Calculated properties

trigonal Sr₂CaF₆ in No. 164
functional: r²SCAN+rVV10
ρ: 4.03 g/cm^3
energy above the convex hull of competing phases: 11 meV/atom
E_coh: 5.54 eV per atom

triclinic Cs₄BeAl₃Ti₃O₁₂(AsO₄) in No. 1
functional: r2SCAN
bulk modulus K: 43 GPa

LiPdAl2 in Fm-3m
functional: r2SCAN
net spin moment: 0.00 μB per atom

Ca2La2CuSb4S12 in P1
functional: r2SCAN
net spin moment: 0.00 μB per atom

trigonal NaTa₇Sn₂C₆ in No. 164
functional: r2SCAN
volume: 13.8 A^3/atom

triclinic Cd₂₁NiSe₂₂ in No. 2
functional: HSE06
formation energy per atom: -0.59 eV per atom

orthorhombic CaY₂Te₄ in No. 62
functional: r²SCAN+rVV10
net spin moment: 0.00 μB per atom

monoclinic Cs₄Ni₂Te₅S in No. 5
functional: r²SCAN+rVV10
theoretical bandgap: 0.27 eV

tetragonal Pd₁₅Se₂ in No. 115
functional: r2SCAN
shear modulus: 27 GPa
modulus of elasticity: 77 GPa

tetragonal Mn₂Al₂Si in No. 129, (001) face, slab: large
functional: BEEF-vdW, on RPBE's structures
adsorption energy ΔE_H calculated with the BEEF-vdW functional: -0.49 eV
adsorption energy ΔE_S calculated with the BEEF-vdW functional: -1.76 eV
BEEF-vdW adsorption energy of H relative to that of S: 1.28 eV

monoclinic BaCa₄Te₅ in No. 12, (201) face
functional: r²SCAN+rVV10
surface energy per unit area: 0.55 J/m2

VMoAs22Te12Se24 in P1
functional: r²SCAN+rVV10
remark: the magnetic order is undecided
maximum local magnetic moment: 2.06 μB
magnetization: 0.04 T
energy of the lowest non-ferromagnetic order relative to the ferromagnetic state: 0.0 meV per magnetic atom

trigonal Y₂Zr₄C₃N₃ in No. 156
functional: r2SCAN
bulk modulus K: 211 GPa

trigonal Cd₂Sn₂TeI₆ in No. 164
functional: r²SCAN+rVV10
shear modulus: 9 GPa
modulus of elasticity: 24 GPa

epsilon-Bi₂O₃
functional: HSE06
theoretical bandgap: 3.26 eV
expt.: Bi2O3 (α): band gap 2.85 eV (indirect)

monoclinic MgBe₂F₆ in No. 5
functional: HSEsol
theoretical minimum direct band gap: 9.75 eV
ρ: 2.16 g/cm^3
energy above the convex hull of competing phases: 53 meV/atom

tetragonal Mn₇Ge₂Si in No. 139, (001) face, slab: large
functional: RPBE
C adsorption energy (RPBE): 2.95 eV
O adsorption energy (RPBE): 0.74 eV
ΔE_C* − ΔE_O* (RPBE): 2.20 eV

Sm2Tc3Ga in P63/mmc
functional: PBEsol
bulk modulus K: 151 GPa

KBa7Sb3Te3 in R3
functional: HSE06
theoretical minimum direct band gap: 1.75 eV
theoretical E_g (with SOC): 1.58 eV

orthorhombic Mg₃ZnS₄ in No. 31
functional: r2SCAN
energy separation to the next conduction band at the CBM: 1.01 eV
minimum VB1–VB2 splitting over states near the VBM: 0.00 eV
minimum eigenvalue of the hole effective-mass tensor: 0.88 m₀
hole effective mass in the heaviest direction: 2.55 m₀
splitting between the spin-up and spin-down valence band maxima: 0.00 eV
energy separation between the highest and second-highest valence bands at the VBM k-point: 0.05 eV

triclinic Ag₇MgAl₇RuF₃₂ in No. 1
functional: HSE06
remark: with a line 90% as strong at 601 cm⁻¹
strongest IR peak position in HSE06: 316 cm-1

rhombohedral MnHfW₃O₁₂ in No. 148, (0001) face, slab: large
functional: the study of adsorption in HSE06 (starting from r²SCAN's structures)
energy of adsorption of OH from the Heyd–Scuseria–Ernzerhof (HSE06) functional: 0.75 eV

orthorhombic KGeBr₃ in No. 62
functional: HSE06
formation energy per atom: -1.11 eV per atom

orthorhombic CaPt₃O₆ in No. 65
functional: r2SCAN
shear modulus: 73 GPa
modulus of elasticity: 195 GPa

Ca3In2S4 in P-3m1
functional: r²SCAN+rVV10
volume: 23.9 A^3/atom

NaLi6Pb8Cl24 in C2
functional: HSE06
theoretical E_g (with SOC): 1.57 eV
ρ: 3.79 g/cm^3
energy above the convex hull of competing phases: 47 meV/atom

K6PdI4 in R-3c, (01-12) surface
functional: r²SCAN+rVV10
surface energy per unit area: 0.21 J/m2

Rb2BaSiO4 in C2/m, (001) surface
functional: LDA
surface energy per unit area: 0.57 J/m2

Os2TiGe in Fm-3m
functional: HSE06
net spin moment: 0.00 μB per atom

trigonal Mg₃₅Se in No. 156
functional: r2SCAN
ρ: 1.91 g/cm^3
energy above the convex hull of competing phases: 63 meV/atom
E_coh: 1.75 eV per atom
DOS at E_F: 0.41 per eV per atom

cubic KAcTe₂ in No. 227
functional: HSE06
theoretical minimum direct band gap: 2.41 eV
theoretical E_g (with SOC): 2.12 eV

Ag20Bi3RhF32 in I-42m
functional: r2SCAN
remark: the magnetic order is undecided
net spin moment: 0.07 μB per atom